Calculated properties

Crystal & Symmetry & Method & Result \\
\hline
Br$_{6}$LaNaRb$_{2}$ & P2$_{1}$/c & r2SCAN+rVV10 & electron density of states mass 36 m_e; effective density of conduction states at 300 K 5.4e+21 per cm³; distance to the next conduction band 0.00 eV; hole mass 17 m_e; hole density of states mass 19 m_e; effective density of valence states at 300 K 2.1e+21 per cm³ \\
O$_{4}$PaPu & I4$_{1}$/amd & r2SCAN & electron density of states mass 4.5 m_e; effective density of conduction states at 300 K 2.4e+20 per cm³; distance to the next conduction band of its spin 0.05 eV; distance to the conduction bottom of the other spin 0.25 eV; hole mass 8.7 m_e; hole density of states mass 12 m_e \\
AlN$_{3}$SiSr & P2$_{1}$ & r2SCAN & electron density of states mass 1.5 m_e; effective density of conduction states at 300 K 4.5e+19 per cm³; distance to the next conduction band 0.20 eV; hole mass 0.99 m_e; hole density of states mass 1.4 m_e; effective density of valence states at 300 K 3.9e+19 per cm³ \\
LaN$_{4}$TaTh & I4mm & r2SCAN & electron density of states mass 0.91 m_e; effective density of conduction states at 300 K 2.2e+19 per cm³; distance to the next conduction band 0.42 eV; hole mass 0.79 m_e; hole density of states mass 2.7 m_e; effective density of valence states at 300 K 1.1e+20 per cm³ \\
CuFe$_{2}$O$_{12}$P$_{3}$ & R-3c & r2SCAN+U & electron density of states mass 11 m_e; effective density of conduction states at 300 K 9e+20 per cm³; distance to the next conduction band of its spin 0.00 eV; hole mass 3.0 m_e; hole density of states mass 5.4 m_e; effective density of valence states at 300 K 3.1e+20 per cm³ \\
As$_{4}$Cd$_{2}$Cu$_{2}$Sr$_{3}$ & P-3m1 & r2SCAN & electron density of states mass 0.33 m_e; effective density of conduction states at 300 K 4.8e+18 per cm³; distance to the next conduction band 0.19 eV; hole mass 0.28 m_e; hole density of states mass 0.63 m_e; effective density of valence states at 300 K 1.3e+19 per cm³ \\
As$_{2}$Be$_{2}$CsRb & Cm & r2SCAN+rVV10 & electron density of states mass 3.4 m_e; effective density of conduction states at 300 K 1.6e+20 per cm³; distance to the next conduction band 0.13 eV; hole mass 0.44 m_e; hole density of states mass 3.8 m_e; effective density of valence states at 300 K 1.9e+20 per cm³ \\
Np(IO3)4 & P42/n & r2SCAN+rVV10 & electron density of states mass 12 m_e; effective density of conduction states at 300 K 1.1e+21 per cm³; distance to the next conduction band of its spin 0.00 eV; distance to the conduction bottom of the other spin 0.89 eV; hole mass 44 m_e; hole density of states mass 19 m_e \\